Calculated properties

Q: What does rev-vdW-DF2 give for the loss of one H atom from adsorbed CH2NH2 to the Co/Si-terminated CoSi(100) surface, leaving CH2NH* and H* (remark: not checked against measurements)?
A: The Δ_rE for separately adsorbed species is -0.02 eV.

Task: estimate the optB88-vdW//rev-vdW-DF2 result for Rh(cyclo[CCH2CH2CHCHCH2CH2CH])(EtCp) adsorbed on Rh(211) (remark: the same calculation in rev-vdW-DF2 missed its lab check).
Answer: E_f [reference phases: Rh(s), CH4(g), H2(g)] 11.93 eV

Q: What does HSE06 on r2SCAN geometries give for a Zn atom (bonded to 4 O; 3.78 Å from the defect) at interstitial H (charge -1; as H on metal; nearest metals Zn at 1.7 Å, Zn at 1.7 Å, Ga at 3.3 Å, Zn at 3.5 Å and In at 3.7 Å) in InGaZnO4 (amorphous, low density, 5.53 g/cm³) (remark: such values missed their lab check; a learned potential made the glass; usually not the lowest form at this charge)?
A: The QCC C_Q for Zn-67 is 29.3 MHz.

Q: What does CCSD(T)//PBE0-D3(BJ) give for the gas-phase reaction InCl2(dmae) → InCl2 + dmae (dmae: 2-dimethylaminoethoxo) (remark: not checked against measurements)?
A: The bond dissociation enthalpy (BDE) at 298 K is 408.4 kJ/mol.

Q: What does r2SCAN with HSE06 band edges give for Sr on Si's site in 3C-SiC (F-43m)?
A: The highest stable charge q is 2 e and the minimum stable charge state is -1 e.

Task: estimate the DFT (r2SCAN) result for a H interstitial defect (H_i) in zinc-blende ZnS (minimum-energy geometry along the jump path) (remark: not checked against measurements).
Answer: defect relaxation volume in charge state +1 at E_F = E_VBM 13.8 Å^3 and relaxation volume in charge state +1 with the Fermi level at the conduction band minimum 23.2 Å^3

Task: estimate the DLPNO-CCSD(T)/CBS//B3LYP-D4 plus ωB97M-V/SMD solvation result for the aqueous H2O + Ti(OH)3(OTiF(OH)2) reaction that gives TiF(OH)3 + Ti(OH)4 (pure water as a continuum only, non-dissociated solutes at 1 mol/L) (remark: checked against only a few measurements).
Answer: Gibbs free energy of reaction at 25 °C 20.0 kJ/mol

Task: estimate the r2SCAN-D4//ωB97X-D3(BJ) result for the dipolar dissociation (DD) channel e⁻ + SnH(OH)3 → H⁻ + [Sn(OH)3]⁺ + e⁻ (gas phase) (remark: not checked against measurements).
Answer: reaction threshold energy from thermochemistry at 0 K 10.33 eV